Calculated properties

PBE gives ZrMoN2 (P-3m1, #164) a formation energy of -0.83 eV atom⁻¹.